Calculated properties

As in place of one Si atom 0.6 Å below the Si-terminated hexagonal MoSi2(10-11) surface by rev-vdW-DF2 -> height of As above the clean surface's top atoms -0.34 Å, displacement of As from the lattice site 0.24 Å, distance from As to the nearest Mo 2.63 Å, distance from As to the nearest Si 2.64 Å, Bader charge of As -0.35 e, largest displacement of a host atom 0.04 Å
interface between fcc Ir(111) and C40-type TaSi$_{2}$(0001), bottom-up layer order, 3:1 surface-cell ratio, up to 0.7% applied strain, close-packed rows parallel by PBEsol + spin-orbit coupling + Landauer transport (remark: the same calculation in r2SCAN missed its lab check on sharp joins of pure metals; an idealized interface) -> specific resistance 2.32 fΩ m², mean electron reflection probability (incident from the lower Ir) 86.3 %, mean electron reflection probability (incident from the upper TaSi2) 27.8 %, Landauer conductance per area 0.2460 ×10¹⁵ S/m²